DFT results

| compound | case | theory | remark | result |
|---|---|---|---|---|
| MoI4* → MoI3* + I* step on Si-terminated Mo3Si(110) at a CH3 precoverage of 7.4 nm⁻² | in-plane cell area 1.35 nm² | optB88-vdW//rev-vdW-DF2 | the same calculation in rev-vdW-DF2 missed its lab check on clean surfaces' barriers; the layer has a lower arrangement that the search missed; the layer rearranges into a higher form than its reference, and a lower one may exist; any barrier to entering the layer is left out; only an estimate, as no saddle converged | TS energy vs. gas-phase reactant 0.01 eV |
| Ta substituting for Al at the coincidence interface of NiAl(110) with Ru(0001) | one solute atom per 0.93 nm², matched at 8:15 surface cells, rotated by 30°, Ru strained by -0.2% and -2.2% | r²SCAN | not checked against measurements; an idealized interface, with no sites tried inside the Ru | min E_seg vs. substitutional solute in bulk NiAl (E_seg < 0: segregation favored) -0.55 eV |
| monoclinic HfO2 | tungsten-on-hafnium substitution adjacent to a vacancy on the hafnium sublattice, net magnetization 1 μB (q = +1), 0 μB (q = 0), metastable geometry for q = 0 | DD-r2SCAN | one charge is never the lowest (negative U); such values missed their lab check | Franck–Condon energy E_FC in final charge state +1, from the ground-state geometry of initial charge state 0 1.63 eV; dimensionless Huang–Rhys coupling constant S for the defect relaxing in charge state +1 from its charge 0 geometry 61; accepting-mode phonon energy ħΩ for charge state +1, along the +1/0 configuration coordinate 24 meV; Franck–Condon energy E_FC in final charge state 0, from the ground-state geometry of initial charge state +1 1.67 eV; dimensionless Huang–Rhys coupling constant S for the defect relaxing in charge state 0 from its charge +1 geometry 54; accepting-mode phonon energy ħΩ for charge state 0, along the +1/0 configuration coordinate 27 meV |
| OH-terminated amorphous Al2O3 (7.2 OH nm⁻²) | C atom (bonded to H, O and 2 C; one of 4 alike) of intact adsorbed Ti(OiPr)4, adsorbate coverage of 0.45 per nm² | r2SCAN ΔSCF on r2SCAN+rVV10 geometries | its lab check passed, but had no case like this; one small patch, and a learned potential made the glass; the surface is metastable, as it has a lower form; a bond of the surface opens | binding energy E_b of the carbon 1s level with respect to the vacuum level of the surface without adsorbates (calibrated to one measured line) 291.66 eV |
| reaction Al(dmap)I* → AlI* + dmap* on Al/Cu-terminated θ-CuAl2(101) | dmap: 1-dimethylamino-2-propoxide | harmonic transition-state theory on RPBE//rev-vdW-DF2 | - | log10 of the forward rate constant in s⁻¹ at 200 °C 1.1; log10 of the forward rate constant in s⁻¹ at 300 °C 3.3; log10 of the forward rate constant in s⁻¹ at 400 °C 4.9; common logarithm of the rate constant of the back reaction in s⁻¹ per site, at 300 °C and unit coverages 7.4 |
| single F-for-O substitution in an amorphous oxide with cation composition In:Ga:Zn = 1:1:2 | at an O site with original bond lengths of 1.79 and 1.85 Å (Ga–O) and 1.94 Å (Zn–O) | DD-PBE0 | a learned potential made the glass; not checked against measurements; one site in one model; one of its charges may have a lower form; it settled at another place or with other bonds | E_CBM - E(-1/+1) -0.41 eV |
| single Nb adatom at a close-packed step on the Mo(110) surface | - | transition-state theory on RPBE with r2SCAN+rVV10's prefactor | the same calculation in r2SCAN+rVV10 missed its lab check on barriers | jump rate per path parallel to the step at its foot, 25 °C 1500 s⁻¹; jump rate per path parallel to the step at its foot, 100 °C 110000 s⁻¹; jump rate per path parallel to the step at its foot, 250 °C 1.5e+07 s⁻¹; jump rate per path parallel to the step at its foot, 400 °C 2.2e+08 s⁻¹ |
| bare GaSb(110) | etch step *SbH2 + *SbH → *Sb + SbH3(g) (SbH3 forming from SbH2 and a neighbouring SbH; once the site has reacted with 3 HCl), 1.58 nm² cell | r2SCAN+rVV10 | the path doesn't form the gaseous product | Sb-H distance at the transition state (a bond that the reaction forms) 1.88 Å; antimony–hydrogen separation in the transition state for the bond that breaks 2.42 Å; transition-state Sb-Ga bond length, shorter of the two bonds broken 2.64 Å; Sb···Ga distance in the TS, longer of the two bonds that break 2.75 Å; ν_imag(TS) (lower bound) 363 cm⁻¹ |
| AlH(CH3) adsorbed on Al-terminated RuAl(100) precovered with 2.5 Me-amd per nm² | 1.61 nm² cell, Me-amd: N,N'-dimethylacetamidinate | optB88-vdW//rev-vdW-DF2 | the same calculation in rev-vdW-DF2 missed its lab check on clean surfaces; the clean surface's cell may differ in width | shift in adsorption energy vs. the clean surface (positive if weaker) -0.11 eV |
| baddeleyite (ZrO2) | lanthanum-on-zirconium substitution adjacent to a nitrogen-on-oxygen substitution, charge -1, spin 1/2, on the O site with 4 Zr at a mean 2.21 Å, about C1 symmetry, nucleus: O with 3 Zr at 2.05 to 2.13 Å, 2.83 Å from the atom with the most spin | HSE | this charge is never the stable one | ¹⁷O A_iso -3.86 MHz; A_dip(¹⁷O) (A∥ = A_iso + 2A_dip) -2.44 MHz; electric quadrupole interaction constant eQV_zz/h of O-17 -0.62 MHz; asymmetry parameter of the electric-field-gradient (EFG) tensor 0.54; Voronoi spin population of the atom 0.013 electrons; PAW-sphere s spin population of the atom 0.001 electrons |
| missing N atom near the interface of a Si3N4 film on Si(111) | d = 5.4 Å from interface 1 into a-Si3N4, local coordination 3 × Si | HSE | one site in one model; one charge is only metastable; this method missed its lab check; includes rebonding | mass-weighted displacement ΔQ between charge states +1 and 0 11.3 amu^½ Å |
| amorphous In-Ga-Zn oxide (In:Ga:Zn = 1:4:1) | O atom (bonded to 1 In and 3 Ga; 3.44 Å from the defect) at interstitial H (charge +1; as a hydroxyl; nearest metals Ga at 2.3 Å, Zn at 2.3 Å, Ga at 2.4 Å, Ga at 2.5 Å and In at 2.8 Å) | LAK on r2SCAN geometries | such values missed their lab check; a learned potential made the glass | C_Q (e²qQ/h) of ¹⁷O 3.50 MHz |
| a-Ga-Zn-O (cation ratio Ga:Zn = 1:5) | O atom (bonded to 3 Ga; 2.44 Å from the defect) at an O vacancy holding one H (charge -1; as H on metal; the missing O was bonded to 1 Ga and 3 Zn; nearest metals Ga at 1.6 Å, Zn at 1.8 Å, Zn at 2.1 Å, Zn at 2.7 Å and Ga at 3.2 Å) | r²SCAN | such values missed their lab check; a learned potential made the glass; metals trap two of the electrons, and in HSE06 such forms are almost never as stable as charge +1 | C_Q (e²qQ/h) of ¹⁷O 5.44 MHz; EFG tensor asymmetry 0.58 |
| initial complex formed between PtCl2(CO)2 and CH3SH in the gas phase before protolytic cleavage to Pt(CH3S)Cl(CO)2 and HCl | singlet spin state | ωB97X-D3(BJ) | - | distance between the Pt and Cl atoms whose bond is broken in the reaction 2.30 Å; Pt-Cl MBO (bond broken on reaction) 0.77; distance between the H and S atoms whose bond is broken in the reaction 1.34 Å; H-S MBO (bond broken on reaction) 0.96; distance between the Pt and S atoms that become bonded in the reaction 3.24 Å; Mayer bond order of the new Pt–S bond made by the reaction 0.15 |
| atomic W adsorbed on Si-terminated tetragonal WSi2(112) precovered with 14.5 O per nm² | 1.24 nm² cell | rev-vdW-DF2 | the surface itself rearranges; the layer rearranges into a higher form than its reference, and a lower one may exist; an adsorbed state may be short-lived; the layer has a lower arrangement that the search missed; may include a further rebuilding of the surface | shortest adsorbate-to-substrate W–Si bond distance 2.48 Å; shortest W(adsorbate)–W(surface) bond length 2.56 Å |
| non-crystalline Nb2O5 | one H2O molecule, static, min.-energy site, 1 cell, d(center–nearest atom) = 2.37 Å in pristine glass, min. contact d(H···O) = 1.82 Å | r2SCAN+rVV10 | a learned potential made the glass; for the intact gas, which may also react with the glass | 7th largest harmonic wavenumber of the guest species with the host immobilized 270 cm⁻¹; 8th largest harmonic wavenumber of the guest species with the host immobilized 230 cm⁻¹; 9th largest harmonic wavenumber of the guest species with the host immobilized 210 cm⁻¹ |